{"compound": "Al(N(CH3)2)(CH3O)* on Al-terminated Al3Ta(110)", "method": "optB88-vdW//rev-vdW-DF2", "remark": "the same calculation in rev-vdW-DF2 missed its lab check", "E_f [Al(s)/CH4(g)/NH3(g)/H2O(g)/H2(g) references] [eV]": 0.01}
{"compound": "adsorbed BI2 on Cu(111)", "method": "optB88-vdW//rev-vdW-DF2", "remark": "the same calculation in rev-vdW-DF2 missed its lab check; some starts fell apart, so it may be short-lived", "formation energy E_f with respect to gaseous HI, BH3 and H2 [eV]": -2.21}
{"compound": "CH3C(C)C(CH)(CH3)O adsorbed on Ru(0001)", "method": "RPBE//rev-vdW-DF2", "remark": "the same calculation in rev-vdW-DF2 missed its lab check", "formation energy E_f with respect to gaseous CH4, H2O and H2 [eV]": 7.46}
{"compound": "O_i point defect near the interface of a-SiO2 on a-InGaZnO4", "system": "6.2 Å into the amorphous InGaZnO4 from interface 2, bonded to 1 In + 1 O + 1 Zn at charge +2, bonded to 2 Ga + 1 In + 1 Zn at charge -2, Fermi level at the VBM of amorphous InGaZnO4, against O2 molecules", "method": "r2SCAN", "remark": "one site in one model; not converged with the cell's size; an unsure charge correction; not checked against measurements", "ΔEf, charge state +2 [eV]": 0.43}
{"compound": "adsorbed CH3CH on Ir(211)", "method": "RPBE//rev-vdW-DF2", "remark": "the same calculation in rev-vdW-DF2 missed its lab check", "E_f (vs. CH4(g), H2(g)) [eV]": 1.16}
{"compound": "O-site N in amorphous In-Zn mixed oxide ([In]:[Zn] = 1:3)", "system": "site: O, original neighbors: Zn 1.98 Å, Zn 2.03 Å, Zn 2.04 Å, In 2.06 Å, Fermi level: CBM, reference states: ½N2 and ½O2", "method": "DD-PBE0", "remark": "a learned potential made the glass; not checked against measurements, and a related check on crystals missed; one site in one model", "ΔEf (charge +1) [eV]": 5.59, "ΔEf (charge -1) [eV]": 3.92}
{"compound": "F_O defect in a-In-Ga-Zn-O with a cation ratio of In:Ga:Zn = 1:1:4", "system": "site: O, original coordination: 2 Zn (1.97, 1.97 Å) + 2 In (2.08, 2.48 Å), Fermi level: CBM, reference states: ½F2 and ½O2", "method": "HISS", "remark": "a learned potential made the glass; not checked against measurements; one site in one model", "ΔEf (charge +1) [eV]": -0.90, "ΔEf (charge -1) [eV]": 0.25}
{"compound": "Si vacancy near the Si3N4/Si(001) interface", "system": "at a depth of 9.3 Å in the Si from interface 2, site bound to 4 Si, Fermi energy at the Si valence band edge, Si as reference state", "method": "HISS", "remark": "one site in one model; a nearby site is lower; a lower state of another sort isn't counted; not checked against measurements", "ΔEf, charge state +2 [eV]": 4.15, "ΔEf, charge state +1 [eV]": 4.26, "ΔEf, charge state 0 [eV]": 4.77}